DFT (r2SCAN) run on W2TiC3 (space group I4/mmm) finished: mean atomic volume = 10.3 Å^3/atom
DFT-PBEsol run on CsCuClI (space group Cmcm) finished: directional harmonic mean hole mass ⟨1/mh*⟩⁻¹ = 1.120 m_e, shear modulus (VRH average) = 8.33 GPa, modulus of elasticity (Hill average) = 21.86 GPa, maximum phonon frequency at Γ (simulation cell) = 245.0 1/cm, polycrystalline Poisson's ratio ν (Hill average) = 0.312, polycrystalline P-wave velocity = 2.551 km s⁻¹
DFT (LDA) run on Pt4Ni (space group C2/m) finished: average DOS within approximately ±0.4 eV of the Fermi level = 1.543 states/eV per atom, near-EF spin polarization = -15.46 %, max. atomic spin moment ms = 0.609 Bohr magnetons
rSCAN run on Ba2PtCu (space group R3m) finished: average DOS within approximately ±0.2 eV of the Fermi level = 0.863 states/eV per atom, average Fermi velocity = 3.360 10⁵ m/s
DFT-PBEsol run on TiPdCu (space group I4mm) finished: average DOS within approximately ±0.2 eV of the Fermi level = 0.617 states/eV per atom, average Fermi velocity = 2.845 10⁵ m/s, shear modulus (VRH average) = 51.47 GPa, modulus of elasticity (Hill average) = 140.6 GPa, elastic tensor component C11 = 198.2 GPa, elastic tensor component C12 = 184.4 GPa
DFT-PBEsol run on MoMn3Ge2C2 (space group P3m1) finished: transverse acoustic velocity vT in polycrystalline form = 3.385 km s⁻¹, θD from elastic constants = 502.8 K
HISS run on NiAlP (space group F-43m) finished: theoretical energy gap = 0.00 eV
DFT-PBEsol run on LaAl3 (space group Pmmn) finished: ρ(300 K) = 32.5 μΩ cm